First-principles data

DD-r2SCANH predicts that LiCuTe [F-43m] has a computed smallest direct gap of 2.146 eV. DD-r2SCANH gives GeSi3O8 [C2/m] a computed smallest direct gap of 7.672 eV. hybrid DFT (HSE06) gives CuLuS2 [R-3m] a computed smallest direct gap of 2.845 eV. hybrid DFT (HSE06) gives GeSi2 [I4_1/amd] (external pressure of 1 GPa) a computed smallest direct gap of 1.067 eV.